Compound, Symmetry, System, Method, Result
YHf3Ir2, #26, -, r²SCAN, crystal elongation from the Wulff construction 1.04; ECS flatness 1.14; dominant facet family's share of the equilibrium crystal shape (ECS) area 19 %; average surface energy of the equilibrium crystal shape 1.774 J m-2; energy of formation of a 5 nm nanocrystal -0.519 eV/atom; Wulff shape sphericity Ψ 0.96
Au2RhIn, #99, -, r²SCAN, magnetic moment 0.00 μ_B/atom
MgZr2N3, #62, (203) face, r²SCAN, WF 2.24 eV
BaSb2B2O7, #155, (0001) face, r²SCAN+rVV10, surface energy 0.52 J m-2
ordered Ca7Cd0.5Zn0.5O8, #123, -, HSE, calculated E_gap with SO coupling 4.46 eV; ρ_calc 3.83 g/cm³; energy above the lowest-energy combination of other phases 25 meV atom⁻¹
TaV3C2, #74, (010) face, r²SCAN+rVV10, surface energy 3.07 J m-2
ZnTi6N4, #164, -, r²SCAN, E_form -1.49 eV/atom
K2SiN2, #72, -, HSE, calculated minimum direct band gap 3.52 eV
SrAg, Pnma, "(101) surface, slab: large", r²SCAN, r²SCAN adsorption energy of O -2.62 eV
Hg(SH)Br, #186, -, r²SCAN+rVV10, ρ_calc 5.95 g/cm³; energy above the lowest-energy combination of other phases 72 meV atom⁻¹; crystal binding energy relative to isolated atoms 2.19 eV/atom
Fe5Ga3Sn2, #63, -, r²SCAN, maximum local magnetic moment 2.62 μB; saturation magnetization 0.90 T; magnitude of the spin polarisation P at the Fermi energy 42 %; energy change from FM to the most stable non-FM ordering 21 meV per magnetic atom
GaGe2Sb, #122, -, "the study of doping limits (r²SCAN+rVV10, against HSE06's band edges)", n-type doping limit below the conduction band minimum 0.41 eV; p-type doping limit above the VBM -0.39 eV